Relaxed structures from a DFT study of F on C's site next to Sc on Si's site in SiC (P63mc)

They can include metastable forms and reference structures, such as a clean host or a free molecule. Learned potentials proposed many of the starting structures, and made any amorphous part.

A periodic cell (C199FScSi199, charge +2), relaxed in HSE06:
400
Lattice="15.3642 0 0 -7.6821 13.3058 0 0 0 20.1129" pbc="T T T"
C 0 -0.001 1.885
C 3.074 -0.001 1.882
C 6.146 0 1.884
C 9.218 0 1.883
C 12.291 0 1.887
C -1.537 2.661 1.885
C 1.537 2.661 1.886
C 4.611 2.662 1.884
C 7.682 2.662 1.884
C 10.755 2.661 1.887
C -3.074 5.324 1.884
C 0 5.325 1.885
C 3.076 5.324 1.883
C 6.146 5.323 1.885
C 9.218 5.323 1.885
C -4.61 7.984 1.883
C -1.538 7.987 1.881
C 1.538 7.986 1.883
C 4.61 7.984 1.885
C 7.682 7.984 1.885
C -6.146 10.644 1.884
C -3.073 10.645 1.884
C 0 10.646 1.884
C 3.073 10.645 1.884
C 6.146 10.644 1.885
Si -0.002 1.771 2.498
Si 3.079 1.771 2.497
Si 6.148 1.773 2.508
Si 9.216 1.773 2.508
Si 12.289 1.773 2.505
Si -1.54 4.436 2.498
Si 1.541 4.439 2.494
Si 4.612 4.436 2.508
Si 7.683 4.436 2.511
Si 10.752 4.437 2.508
Si -3.074 7.101 2.505
Si 0 7.106 2.496
Si 3.075 7.1 2.508
Si 6.147 7.098 2.511
Si 9.218 7.097 2.511
Si -4.609 9.758 2.509
Si -1.537 9.761 2.508
Si 1.537 9.761 2.508
Si 4.609 9.758 2.511
Si 7.682 9.757 2.511
Si -6.143 12.416 2.505
Si -3.071 12.418 2.508
Si 0 12.419 2.51
Si 3.07 12.418 2.507
Si 6.145 12.416 2.508
C -0.001 1.774 4.405
C 3.083 1.769 4.398
C 6.146 1.773 4.403
C 9.215 1.772 4.399
C 12.286 1.772 4.411
C -1.538 4.436 4.405
C 1.54 4.439 4.396
C 4.61 4.436 4.405
C 7.682 4.435 4.405
C 10.754 4.436 4.403
C -3.073 7.101 4.398
C 0 7.113 4.394
C 3.073 7.098 4.405
C 6.146 7.097 4.405
C 9.218 7.097 4.405
C -4.609 9.759 4.402
C -1.537 9.761 4.403
C 1.536 9.761 4.402
C 4.609 9.759 4.405
C 7.682 9.758 4.405
C -6.142 12.417 4.398
C -3.072 12.419 4.404
C -0.001 12.419 4.404
C 3.068 12.418 4.399
C 6.145 12.418 4.403
Si 6.147 -0.001 5.022
Si 9.216 -0.001 5.023
Si 1.555 2.654 4.961
Si 4.619 2.662 5.017
Si 7.682 2.661 5.021
Si 10.741 2.662 5.018
Si 13.815 2.655 4.987
Si 0.001 5.348 4.96
Si 3.082 5.328 5.016
Si 6.15 5.325 5.023
Si 9.216 5.324 5.025
Si 12.281 5.334 5.012
Si -4.612 7.986 5.02
Si -1.543 7.993 5.017
Si 1.541 7.993 5.017
Si 4.613 7.986 5.023
Si 7.683 7.984 5.024
Si -3.074 10.645 5.021
Si -0.001 10.647 5.022
Si 3.072 10.646 5.021
Si 6.146 10.642 5.025
Si 9.219 10.641 5.02
Si -4.606 13.297 5.017
Si 4.602 13.294 5.017
Si 7.686 13.292 5.011
C 3.072 0.002 6.912
C 6.145 0 6.912
C 9.216 -0.001 6.91
C 1.551 2.659 6.902
C 4.609 2.659 6.91
C 7.678 2.659 6.909
C 10.742 2.655 6.896
C -3.077 5.337 6.896
C 0.004 5.346 6.893
C 3.075 5.324 6.916
C 6.146 5.322 6.912
C 9.218 5.322 6.914
C -4.61 7.987 6.908
C -1.536 7.985 6.91
C 1.535 7.987 6.908
C 4.609 7.984 6.912
C 7.682 7.984 6.912
C -6.143 10.642 6.908
C -3.073 10.646 6.911
C -0.002 10.645 6.911
C 3.068 10.643 6.908
C 6.145 10.645 6.914
C -7.671 13.295 6.896
C 4.597 13.297 6.895
C 13.821 2.657 6.98
Si 0.011 3.563 7.128
Si 13.824 0.809 7.54
Si 1.533 0.869 7.518
Si 4.614 0.883 7.536
Si 7.682 0.886 7.541
Si 10.75 0.885 7.54
Si 6.151 3.55 7.536
Si 9.208 3.547 7.544
Si 3.095 3.556 7.524
Si 12.223 3.584 7.541
Si -1.556 6.221 7.522
Si 1.556 6.229 7.526
Si 4.621 6.216 7.541
Si 7.683 6.212 7.542
Si 10.744 6.221 7.543
Si -3.079 8.874 7.536
Si -0.001 8.878 7.538
Si 3.076 8.876 7.537
Si 6.148 8.87 7.542
Si 9.218 8.87 7.54
Si -4.61 11.526 7.535
Si -1.537 11.532 7.54
Si 1.535 11.532 7.541
Si 4.603 11.524 7.544
Si 7.686 11.516 7.543
C 13.823 0.694 9.371
C 1.512 0.896 9.423
C 4.609 0.885 9.434
C 7.678 0.886 9.433
C 10.751 0.885 9.431
C 9.184 3.547 9.435
C 3.095 3.557 9.428
C 6.147 3.554 9.43
C 12.131 3.635 9.375
C -1.537 6.196 9.425
C 1.558 6.235 9.427
C 4.611 6.21 9.433
C 7.679 6.211 9.433
C 10.739 6.24 9.434
C -3.078 8.872 9.431
C -0.002 8.872 9.433
C 3.077 8.87 9.43
C 6.146 8.866 9.433
C 9.218 8.869 9.432
C -4.613 11.526 9.43
C -1.539 11.531 9.433
C 1.533 11.529 9.433
C 4.59 11.501 9.435
C 7.701 11.499 9.435
F 0.205 3.848 9.454
Sc -1.461 2.696 9.928
Si 4.663 2.65 10.066
Si 7.677 2.657 10.061
Si 10.722 2.665 10.055
Si 3.094 5.341 10.074
Si 6.152 5.327 10.06
Si 9.212 5.322 10.057
Si 12.243 5.331 10.064
Si 0.024 5.592 10.143
Si -1.547 8.012 10.063
Si 1.551 8.028 10.063
Si 4.614 7.988 10.059
Si 7.682 7.983 10.058
Si 10.744 7.993 10.062
Si -3.068 10.645 10.06
Si 3.065 10.64 10.061
Si 6.141 10.636 10.057
Si 9.221 10.626 10.063
Si -0.001 10.652 10.059
Si -4.58 13.274 10.068
Si -1.527 13.299 10.06
Si 1.535 13.304 10.057
Si 4.595 13.273 10.054
Si 7.658 13.251 10.067
Si 1.861 2.494 10.19
C 6.146 -0.001 11.944
C 9.218 -0.001 11.942
C 4.614 2.659 11.946
C 7.681 2.66 11.944
C 10.753 2.661 11.942
C -3.075 5.326 11.944
C 0.002 5.319 11.944
C 3.078 5.325 11.945
C 6.147 5.322 11.942
C 9.218 5.323 11.941
C -4.61 7.986 11.945
C -1.538 7.983 11.943
C 1.537 7.987 11.944
C 4.61 7.984 11.942
C 7.683 7.983 11.942
C -6.143 10.641 11.945
C -3.074 10.643 11.942
C -0.001 10.644 11.943
C 3.071 10.643 11.944
C 6.146 10.643 11.941
C -4.609 13.303 11.945
C 4.608 13.303 11.942
C 7.684 13.299 11.946
C 1.534 2.662 11.956
C -1.529 2.664 12.055
Si -0.024 1.756 12.602
Si 3.107 1.753 12.609
Si 6.158 1.769 12.582
Si 9.221 1.773 12.576
Si 12.293 1.774 12.582
Si -1.557 4.424 12.598
Si 4.621 4.438 12.581
Si 7.686 4.434 12.575
Si 10.75 4.431 12.576
Si 1.554 4.45 12.587
Si -3.08 7.097 12.58
Si -0.001 7.124 12.596
Si 3.079 7.107 12.58
Si 6.149 7.098 12.575
Si 9.218 7.096 12.575
Si -4.61 9.756 12.58
Si -1.536 9.763 12.578
Si 1.538 9.767 12.581
Si 4.609 9.76 12.575
Si 7.681 9.755 12.575
Si -6.149 12.408 12.582
Si -3.064 12.411 12.58
Si 0.004 12.419 12.576
Si 3.073 12.42 12.575
Si 6.138 12.414 12.577
C 0.014 1.766 14.482
C 3.076 1.773 14.476
C 6.146 1.773 14.467
C 9.217 1.773 14.465
C 12.282 1.768 14.476
C 1.535 4.434 14.463
C 4.61 4.435 14.465
C 7.683 4.435 14.464
C 10.756 4.435 14.466
C -1.535 4.45 14.48
C -3.074 7.099 14.466
C 0.001 7.098 14.47
C 3.073 7.096 14.465
C 6.146 7.096 14.463
C 9.219 7.096 14.464
C -4.608 9.757 14.467
C -1.536 9.758 14.465
C 1.536 9.758 14.466
C 4.609 9.757 14.464
C 7.682 9.757 14.464
C -6.144 12.416 14.467
C -3.072 12.418 14.466
C 0 12.418 14.464
C 3.072 12.417 14.465
C 6.146 12.419 14.466
Si 9.219 0 15.088
Si 12.288 -0.001 15.092
Si 1.536 2.659 15.1
Si 4.617 2.663 15.095
Si 7.685 2.662 15.089
Si 10.753 2.659 15.092
Si 13.825 2.66 15.082
Si -3.076 5.326 15.095
Si -0.003 5.325 15.098
Si 3.076 5.324 15.091
Si 6.15 5.324 15.088
Si 9.22 5.322 15.088
Si -1.541 7.986 15.092
Si 1.54 7.988 15.092
Si 4.613 7.985 15.088
Si 7.683 7.983 15.087
Si 10.753 7.984 15.089
Si -3.073 10.643 15.09
Si 0 10.646 15.089
Si 3.074 10.646 15.088
Si 6.146 10.644 15.088
Si 9.218 10.641 15.089
Si -4.609 13.297 15.095
Si -1.534 13.304 15.09
Si 7.684 13.299 15.097
C 3.073 0 16.974
C 6.146 0 16.972
C 9.219 0 16.972
C -1.536 2.661 16.97
C 1.539 2.663 16.977
C 4.61 2.662 16.974
C 7.683 2.662 16.972
C 10.753 2.662 16.975
C -3.075 5.324 16.976
C 0.003 5.324 16.976
C 3.073 5.322 16.972
C 6.146 5.322 16.971
C 9.218 5.322 16.972
C -4.61 7.983 16.972
C -1.536 7.984 16.973
C 1.537 7.984 16.973
C 4.61 7.983 16.971
C 7.682 7.983 16.971
C -6.146 10.644 16.972
C -3.072 10.645 16.972
C 0 10.645 16.972
C 3.073 10.645 16.972
C 6.146 10.644 16.972
C -7.682 13.303 16.977
C 4.609 13.304 16.975
Si 1.536 0.886 17.602
Si 4.611 0.886 17.601
Si 7.683 0.887 17.6
Si 10.755 0.887 17.601
Si 13.827 0.887 17.6
Si -0.002 3.548 17.601
Si 3.075 3.549 17.603
Si 6.148 3.549 17.601
Si 9.219 3.549 17.602
Si 12.291 3.548 17.6
Si -1.538 6.21 17.601
Si 1.538 6.211 17.602
Si 4.612 6.211 17.6
Si 7.683 6.21 17.6
Si 10.753 6.21 17.602
Si -3.074 8.871 17.6
Si 0 8.872 17.6
Si 3.075 8.872 17.6
Si 6.147 8.871 17.6
Si 9.218 8.87 17.6
Si -4.609 11.53 17.601
Si -1.536 11.532 17.601
Si 1.537 11.532 17.6
Si 4.61 11.531 17.602
Si 7.682 11.529 17.603
C 1.537 0.887 19.492
C 4.61 0.888 19.491
C 7.682 0.888 19.491
C 10.755 0.887 19.492
C 13.828 0.887 19.492
C 0 3.549 19.493
C 3.074 3.549 19.493
C 6.146 3.549 19.491
C 9.218 3.549 19.493
C 12.291 3.548 19.492
C -1.536 6.21 19.492
C 1.538 6.21 19.493
C 4.61 6.21 19.491
C 7.682 6.21 19.491
C 10.754 6.21 19.493
C -3.074 8.871 19.491
C 0.001 8.871 19.491
C 3.074 8.871 19.49
C 6.146 8.87 19.491
C 9.218 8.87 19.491
C -4.609 11.531 19.491
C -1.536 11.532 19.491
C 1.537 11.532 19.491
C 4.61 11.531 19.493
C 7.682 11.531 19.493
Si 3.074 -0.001 20.108
Si 6.147 0 20.11
Si 9.218 0 20.109
Si 12.291 0 20.11
Si 1.537 2.661 20.106
Si 4.612 2.662 20.108
Si 7.683 2.661 20.11
Si 10.754 2.661 20.11
Si 13.826 2.661 20.106
Si -3.074 5.323 20.108
Si 0 5.324 20.106
Si 3.076 5.324 20.108
Si 6.147 5.323 20.11
Si 9.218 5.323 20.111
Si -4.61 7.984 20.109
Si -1.537 7.986 20.107
Si 1.538 7.986 20.108
Si 4.61 7.984 20.11
Si 7.682 7.984 20.111
Si -6.146 10.643 20.11
Si -3.072 10.645 20.109
Si 0.001 10.646 20.109
Si 3.073 10.645 20.11
Si 6.145 10.644 20.111
Si -7.683 13.304 20.108

A periodic cell (C199FScSi199, charge +1, net moment 1 μB), relaxed in HSE06:
400
Lattice="15.3642 0 0 -7.6821 13.3058 0 0 0 20.1129" pbc="T T T"
Si 6.146 0 -0.002
Si 4.611 2.662 -0.002
Si 3.074 5.323 -0.001
Si 6.146 5.323 0
Si 1.537 7.985 -0.002
Si 4.61 7.984 0
Si 7.681 7.983 -0.001
Si 10.753 7.983 -0.002
Si -3.073 10.644 0
Si 0 10.645 -0.002
Si 9.217 10.643 -0.002
C 6.143 -0.001 1.885
C 1.534 2.659 1.884
C 4.608 2.661 1.884
C 7.678 2.661 1.882
C 10.748 2.66 1.877
C 13.822 2.658 1.88
C -0.003 5.321 1.884
C 3.072 5.322 1.885
C 6.144 5.322 1.886
C 9.215 5.322 1.884
C 12.288 5.322 1.882
C -1.54 7.984 1.882
C 1.536 7.983 1.884
C 4.608 7.982 1.886
C 7.68 7.982 1.885
C 10.752 7.983 1.884
C -3.075 10.644 1.886
C -0.003 10.643 1.885
C 3.07 10.641 1.882
C 6.143 10.642 1.884
C 9.216 10.642 1.884
C -4.611 13.303 1.882
C 1.532 13.303 1.879
C 4.605 13.3 1.877
C 7.68 13.303 1.882
Si -0.006 1.771 2.503
Si 3.074 1.77 2.503
Si 6.143 1.772 2.51
Si 9.211 1.771 2.505
Si 12.28 1.768 2.496
Si -1.542 4.432 2.503
Si 1.536 4.435 2.503
Si 4.608 4.435 2.512
Si 7.68 4.434 2.512
Si 10.75 4.434 2.507
Si -3.076 7.097 2.507
Si -0.003 7.099 2.503
Si 3.071 7.096 2.512
Si 6.144 7.096 2.513
Si 9.216 7.095 2.512
Si -4.612 9.756 2.511
Si -1.539 9.757 2.512
Si 1.533 9.757 2.51
Si 4.607 9.756 2.512
Si 7.679 9.756 2.512
Si -6.147 12.416 2.507
Si -3.075 12.417 2.511
Si -0.004 12.417 2.51
Si 3.066 12.415 2.505
Si 6.142 12.415 2.507
C -0.009 1.771 4.4
C 3.075 1.767 4.395
C 6.14 1.771 4.403
C 9.205 1.768 4.394
C 12.268 1.761 4.383
C -1.544 4.429 4.4
C 1.535 4.435 4.398
C 4.606 4.434 4.407
C 7.678 4.433 4.405
C 10.749 4.433 4.4
C -3.076 7.098 4.398
C -0.005 7.102 4.395
C 3.069 7.094 4.407
C 6.143 7.095 4.407
C 9.215 7.095 4.405
C -4.612 9.756 4.403
C -1.541 9.755 4.406
C 1.531 9.754 4.403
C 4.605 9.755 4.405
C 7.679 9.756 4.405
C -6.146 12.415 4.398
C -3.077 12.416 4.406
C -0.007 12.415 4.403
C 3.06 12.41 4.394
C 6.14 12.416 4.4
Si 13.797 2.643 4.989
Si 1.54 2.654 4.988
Si 4.607 2.658 5.02
Si 7.675 2.658 5.021
Si 10.736 2.654 5.008
Si -0.004 5.329 4.988
Si 3.072 5.322 5.022
Si 6.144 5.322 5.025
Si 9.215 5.321 5.025
Si 12.283 5.327 5.011
Si -1.543 7.983 5.021
Si 1.533 7.984 5.02
Si 4.608 7.983 5.025
Si 7.68 7.982 5.025
Si 10.751 7.983 5.022
Si -3.077 10.642 5.024
Si -0.005 10.642 5.023
Si 3.066 10.64 5.021
Si 6.142 10.642 5.025
Si 9.216 10.641 5.022
Si -4.613 13.301 5.021
Si -1.541 13.303 5.023
Si 1.528 13.301 5.02
Si 4.593 13.293 5.008
Si 7.682 13.297 5.011
C 3.067 0.001 6.916
C 10.723 2.649 6.886
C 13.759 2.622 6.892
C 1.545 2.653 6.887
C 4.602 2.658 6.912
C 7.669 2.657 6.908
C -3.078 5.333 6.895
C -0.003 5.334 6.887
C 3.068 5.32 6.922
C 6.143 5.321 6.914
C 9.216 5.32 6.913
C -1.539 7.978 6.916
C 1.53 7.979 6.912
C 4.606 7.982 6.914
C 7.68 7.983 6.913
C 10.752 7.985 6.909
C -3.076 10.643 6.914
C -0.006 10.641 6.912
C 3.063 10.636 6.908
C 6.142 10.643 6.913
C 9.218 10.642 6.909
C -7.675 13.296 6.895
C -1.543 13.303 6.912
C 1.526 13.3 6.907
C 4.583 13.285 6.886
Si -0.041 3.525 7.282
Si 13.807 0.814 7.517
Si 1.528 0.886 7.524
Si 4.607 0.884 7.538
Si 7.676 0.884 7.539
Si 10.744 0.881 7.532
Si 3.075 3.546 7.529
Si 6.143 3.547 7.537
Si 9.202 3.544 7.54
Si 12.218 3.567 7.517
Si -1.541 6.203 7.525
Si 1.535 6.213 7.529
Si 4.613 6.212 7.541
Si 7.681 6.21 7.541
Si 10.748 6.215 7.541
Si -3.078 8.869 7.538
Si -0.004 8.871 7.538
Si 3.07 8.869 7.537
Si 6.146 8.87 7.541
Si 9.217 8.87 7.54
Si -4.614 11.528 7.538
Si -1.54 11.53 7.54
Si 1.531 11.528 7.539
Si 4.597 11.52 7.54
Si 7.684 11.523 7.541
C 13.822 0.701 9.356
C 1.51 0.922 9.436
C 4.609 0.888 9.436
C 7.677 0.885 9.433
C 10.75 0.884 9.424
C 9.186 3.546 9.431
C 3.109 3.559 9.436
C 6.15 3.553 9.432
C 12.128 3.637 9.356
C -1.519 6.17 9.436
C 1.563 6.235 9.436
C 4.617 6.214 9.435
C 7.683 6.213 9.433
C 10.744 6.24 9.434
C -3.073 8.867 9.433
C 0 8.87 9.436
C 3.079 8.872 9.432
C 6.149 8.87 9.433
C 9.22 8.872 9.433
C -4.612 11.534 9.433
C -1.538 11.531 9.434
C 1.532 11.528 9.433
C 4.591 11.505 9.431
C 7.703 11.507 9.434
Sc -1.42 2.728 9.814
F 0.411 3.786 9.891
Si 10.731 2.666 10.044
Si 4.601 13.282 10.044
Si 9.218 0 10.053
Si 4.657 2.655 10.066
Si 7.678 2.658 10.058
Si 3.104 5.34 10.075
Si 6.156 5.326 10.059
Si 9.216 5.321 10.053
Si 12.248 5.322 10.06
Si -1.539 8.004 10.068
Si 1.555 8.028 10.066
Si 4.618 7.99 10.059
Si 7.685 7.985 10.056
Si 10.746 7.993 10.062
Si -3.069 10.647 10.06
Si 3.068 10.643 10.058
Si 6.144 10.643 10.053
Si 9.222 10.632 10.062
Si -0.001 10.652 10.059
Si -4.593 13.293 10.068
Si -1.531 13.302 10.059
Si 7.66 13.268 10.06
Si 1.805 2.561 10.196
Si 0.047 5.605 10.196
C 0.006 -0.001 11.944
C 3.078 0 11.949
C 6.149 0.001 11.944
C 9.222 0.002 11.939
C 12.298 0.004 11.933
C 7.688 2.661 11.943
C 10.762 2.665 11.933
C -3.07 5.328 11.944
C 6.152 5.324 11.943
C 9.223 5.325 11.94
C -4.607 7.988 11.945
C -1.533 7.988 11.949
C 4.614 7.988 11.943
C 7.686 7.986 11.942
C -6.14 10.645 11.945
C -3.071 10.646 11.943
C 0.002 10.648 11.944
C 3.076 10.649 11.943
C 6.15 10.647 11.94
C -1.506 2.679 12.006
C 1.573 2.655 11.996
C 4.622 2.66 11.951
C 3.084 5.329 11.951
C 0.013 5.357 11.996
C 1.542 7.995 11.951
Si -0.011 1.771 12.59
Si 3.112 1.757 12.621
Si 6.162 1.773 12.581
Si 9.23 1.777 12.569
Si 12.318 1.789 12.556
Si -1.545 4.428 12.59
Si 4.626 4.437 12.583
Si 7.69 4.436 12.573
Si 10.757 4.433 12.571
Si 1.563 4.451 12.607
Si -3.076 7.098 12.579
Si 0.005 7.139 12.621
Si 3.083 7.11 12.583
Si 6.152 7.1 12.574
Si 9.221 7.097 12.573
Si -4.608 9.759 12.579
Si -1.535 9.767 12.578
Si 1.543 9.773 12.581
Si 4.614 9.765 12.573
Si 7.684 9.759 12.573
Si -6.146 12.415 12.579
Si -3.064 12.415 12.578
Si 0.007 12.423 12.574
Si 3.081 12.428 12.569
Si 6.145 12.422 12.571
C 0.017 1.771 14.479
C 3.087 1.772 14.49
C 6.152 1.775 14.468
C 9.223 1.776 14.461
C 12.292 1.775 14.461
C 1.542 4.439 14.48
C 4.614 4.436 14.469
C 7.686 4.437 14.463
C 10.76 4.438 14.463
C -1.531 4.452 14.479
C -3.07 7.101 14.467
C 0.005 7.11 14.49
C 3.076 7.1 14.469
C 6.149 7.098 14.464
C 9.221 7.098 14.463
C -4.606 9.76 14.467
C -1.534 9.761 14.467
C 1.54 9.763 14.468
C 4.613 9.761 14.463
C 7.685 9.759 14.463
C -6.14 12.419 14.467
C -3.069 12.419 14.467
C 0.004 12.421 14.464
C 3.077 12.422 14.461
C 6.15 12.422 14.463
Si 0.005 -0.001 15.092
Si 6.151 0.001 15.089
Si 9.224 0.003 15.084
Si 12.294 0.006 15.083
Si -1.533 2.663 15.079
Si 1.542 2.658 15.101
Si 4.623 2.664 15.099
Si 7.69 2.663 15.086
Si 10.761 2.661 15.083
Si -3.072 5.327 15.092
Si 0 5.329 15.101
Si 3.081 5.327 15.097
Si 6.153 5.325 15.088
Si 9.223 5.324 15.085
Si -4.609 7.986 15.088
Si -1.54 7.992 15.098
Si 1.545 7.994 15.099
Si 4.615 7.988 15.088
Si 7.686 7.986 15.086
Si -6.144 10.644 15.088
Si -3.071 10.646 15.09
Si 0.003 10.649 15.089
Si 6.149 10.648 15.085
Si 3.078 10.651 15.086
Si -4.604 13.299 15.098
C 0.002 -0.001 16.975
C 3.075 -0.001 16.978
C 6.148 0.001 16.972
C 9.22 0.001 16.969
C 12.294 0.001 16.969
C -1.534 2.663 16.968
C 1.541 2.663 16.98
C 4.614 2.663 16.978
C 7.685 2.663 16.97
C 10.757 2.663 16.969
C -3.073 5.325 16.975
C 0.004 5.326 16.98
C 3.077 5.325 16.977
C 6.149 5.324 16.972
C 9.22 5.324 16.97
C -4.608 7.985 16.972
C -1.536 7.986 16.978
C 1.541 7.987 16.978
C 4.612 7.985 16.972
C 7.684 7.985 16.97
C -6.144 10.645 16.972
C -3.071 10.646 16.973
C 0.001 10.646 16.972
C 3.075 10.647 16.97
C 6.148 10.646 16.97
Si 1.537 0.886 17.603
Si 4.612 0.887 17.603
Si 7.685 0.888 17.599
Si 10.757 0.888 17.596
Si 13.829 0.888 17.597
Si 0 3.548 17.602
Si 9.221 3.55 17.598
Si 12.293 3.549 17.597
Si 3.077 3.55 17.606
Si 6.151 3.551 17.602
Si -1.537 6.211 17.603
Si 1.54 6.212 17.606
Si 4.614 6.212 17.602
Si 7.685 6.211 17.6
Si 10.755 6.211 17.601
Si -3.074 8.872 17.603
Si 0.002 8.873 17.603
Si 3.077 8.874 17.602
Si 6.148 8.872 17.6
Si 9.219 8.871 17.6
Si -4.609 11.53 17.603
Si -1.535 11.533 17.602
Si 1.539 11.534 17.599
Si 4.612 11.534 17.598
Si 7.683 11.531 17.601
C 1.536 0.886 19.493
C 4.609 0.887 19.493
C 7.681 0.887 19.489
C 10.754 0.887 19.488
C 13.827 0.886 19.489
C -0.001 3.548 19.492
C 3.073 3.549 19.494
C 6.146 3.55 19.492
C 9.217 3.549 19.488
C 12.29 3.548 19.489
C -1.537 6.21 19.493
C 1.537 6.21 19.494
C 4.61 6.21 19.493
C 7.682 6.21 19.491
C 10.753 6.21 19.491
C -3.075 8.871 19.493
C 0 8.871 19.492
C 3.074 8.87 19.492
C 6.146 8.87 19.491
C 9.217 8.87 19.491
C -4.61 11.53 19.493
C -1.537 11.532 19.492
C 1.536 11.531 19.489
C 4.609 11.53 19.488
C 7.682 11.53 19.491
Si 9.217 -0.001 20.107
Si 1.536 2.66 20.11
Si 7.681 2.662 20.109
Si 10.752 2.661 20.105
Si 13.825 2.66 20.107
Si -0.001 5.322 20.11
Si 9.217 5.322 20.11
Si 12.289 5.322 20.109
Si -1.538 7.985 20.11
Si 3.073 10.644 20.109
Si 6.145 10.644 20.11
Si -4.609 13.304 20.11
Si 4.608 13.304 20.105
Si 7.681 13.304 20.109
